Compound, Symmetry, Functional, Result
monoclinic MnAgKBr5, #15, r²SCAN+U+rVV10, Bader partial charge averaged over K sites 0.86 e; Bader partial charge averaged over Ag sites 0.67 e; Bader partial charge averaged over Mn sites 1.31 e; Bader partial charge averaged over Br sites -0.57 e
orthorhombic AuRhTi, #63, r²SCAN, Bader partial charge averaged over Ti sites 1.53 e; Bader partial charge averaged over Rh sites -0.63 e; Bader partial charge averaged over Au sites -0.90 e
monoclinic Ga2CsH3P2O10, #14, r²SCAN, Bader partial charge averaged over Cs sites 0.92 e; Bader partial charge averaged over Ga sites 2.08 e; Bader partial charge averaged over H sites 0.64 e; Bader partial charge averaged over P sites 3.88 e; Bader partial charge averaged over O sites -1.48 e
monoclinic Mo2CaO7, #4, r²SCAN, Bader partial charge averaged over Ca sites 1.67 e; Bader partial charge averaged over Mo sites 2.72 e; Bader partial charge averaged over O sites -1.02 e
triclinic PtLiH2F8, #2, r²SCAN+rVV10, Bader partial charge averaged over Li sites 0.92 e; Bader partial charge averaged over Pt sites 2.30 e; Bader partial charge averaged over H sites 0.76 e; Bader partial charge averaged over F sites -0.59 e
La2Rh3IrGa4, P-4m2, r²SCAN, Bader partial charge averaged over La sites 1.63 e; Bader partial charge averaged over Rh sites -1.02 e; Bader partial charge averaged over Ir sites -1.19 e; Bader partial charge averaged over Ga sites 0.25 e
cubic NiZnRb2F6, #225, r²SCAN+U, Bader partial charge averaged over Rb sites 0.90 e; Bader partial charge averaged over Zn sites 1.52 e; Bader partial charge averaged over Ni sites 1.49 e; Bader partial charge averaged over F sites -0.80 e
monoclinic Mg2Li3SbS6, #12, r²SCAN, Bader partial charge averaged over Li sites 0.90 e; Bader partial charge averaged over Mg sites 1.70 e; Bader partial charge averaged over Sb sites 1.80 e; Bader partial charge averaged over S sites -1.32 e